Calculations on AgGe2As3 [Cc, no. 9] with r2SCAN yield a partial DOS of Ag 4d states at EF per eV and Ag atom of 0.029, a partial DOS of Ge 4s states at EF per eV and Ge atom of 0.010, a partial DOS of Ge 4p states at EF per eV and Ge atom of 0.015, a partial DOS of As 4s states at EF per eV and As atom of 0.005 and a partial DOS of As 4p states at EF per eV and As atom of 0.069. Calculations on LaPdAg2 [Cmcm, no. 63] with r2SCAN yield a partial DOS of La 5d states at EF per eV and La atom of 0.71, a partial DOS of La 4f states at EF per eV and La atom of 0.081, a partial DOS of Pd 4d states at EF per eV and Pd atom of 0.13 and a partial DOS of Ag 4d states at EF per eV and Ag atom of 0.035.